Calculated properties

Task: estimate the PBEsol result for Ta at the Σ9 (221)[1-10] symmetric tilt grain boundary in fcc Ir (one solute atom per 0.89 nm²) (remark: the same calculation in r2SCAN missed its lab check).
Answer: minimum segregation energy over all sites, relative to a substitutional site in bulk Ir (negative if bound) -0.26 eV